LaMg8Ag4 (I4/mmm)
functional: r²SCAN
states at the Fermi level per eV per atom of its element (La 5d): 2.04
states at the Fermi level per eV per atom of its element (La 4f): 0.12
states at the Fermi level per eV per atom of its element (Ag 4d): 0.048

Ag6Se2S (C2/c)
functional: r²SCAN shifted to the HSE06 gap
calculated onset above band gap: 0.10 eV
onset of direct absorption at 10 per μm: 2.44 eV
direct absorption at 589 nm: 2.6 per μm
efficiency of an ideal solar cell 0.5 μm thick by direct absorption: 27.2 %

Rb3Ac(BO3)2 (P-3m1)
functional: HSE06
calculated band gap: 4.34 eV

Ba9Pb3N2 (P-3m1)
functional: r²SCAN
interband ε2 (3 eV): 12
interband ε2 (5 eV): 4.0